We ran r2SCAN+rVV10 on L10 PdZn (#123) and found that its calculated band gap is 0.00 eV.
When ThIr₃ (#166) is calculated with r2SCAN+rVV10, the calculated band gap is 0.00 eV. In experiments on ThIr3 (phase not stated), the band gap is 0 eV (a metal, no gap).
We ran DFT (PBE) on CsTiCuBi₂ (#119) and found that its density is 6.77 g/cm³, its energy above competing phases is 53 meV/atom and its cohesive energy is 3.11 eV/atom.
When Mg₃Pd₄Ga (#229) (wavelength: 633, thickness: 10) is calculated with PBEsol, for the best-conducting or the mean polarisation (remark: above a zero of ε1 at 6.96 eV that is too damped to count), the energy of the lowest plasmon for the best-conducting or the mean polarisation is 15.29 eV.
When PdAg₂H₂ (#164) is calculated with r2SCAN meta-GGA, the energy above competing phases is 72 meV/atom and the states at Fermi level is 0.16 per eV per atom.
When In₂Sb₂Te₃Se₂ (#166) is calculated with r2SCAN+rVV10, the density is 5.93 g/cm³, the energy above competing phases is 28 meV/atom and the cohesive energy is 2.99 eV/atom.
When MnRhAs (#189) is calculated with r2SCAN meta-GGA, the root-mean-square Fermi velocity is 2.45 10⁵ m/s and the excess of the majority spin's squared plasma frequency over the minority's is 0.0 eV².
When SrZn₃ZrN₄ (#84) is calculated with r2SCAN meta-GGA, the volume is 13.5 Å³/atom.
When LaRu2Si2 (I4/mmm) (wavelength: 633, thickness: 10) is calculated with r2SCAN, from the optical spectrum, the plasma energy of the free electrons is 4.18 eV.
We ran r2SCAN meta-GGA on NiSb₂ (#58) and found that its width of the hyperbolic range of photon energy is 0.00 eV, its chroma C* is 0.00, its lightness L* is 84, its redness a* is 0.00, its yellowness b* is 0.00 and its least plasma energy over polarisations is 4.42 eV.
We ran HSE06 hybrid DFT on K₁₀Na₉Cl₁₉ (#12) and found that its calculated band gap is 6.36 eV.
We ran anisotropic Eliashberg theory in r2SCAN on Y₂Sc₄TlPbC₂ (#139) and found that its superconducting temperature by anisotropic Eliashberg theory in r2SCAN is 0.0 K.